| Formula | Symmetry | Method | Calculated density [g/cc] | E_hull (compound itself excluded from the hull) [meV per atom] | Cohesive energy E_c [eV/atom] | Density of states at the Fermi level [per eV per atom] |
|---|---|---|---|---|---|---|
| ThCr2Si2C | P4/mmm | DFT-r2SCAN | 7.70 | 26 | 5.43 | 0.58 |
| Ni3InP5 | Pm | r2SCAN+rVV10 | 5.67 | 74 | 4.28 | 0.24 |